Calculated properties

Compound  Symmetry  Functional  Remark  ΔE_mix vs. Cm CdZnO₂ and Cm CdMgO₂ [meV/atom]
Cd2MgZnO4  P1  HSEsol  doubtful: it includes the strain energy of another functional's geometry  -1.371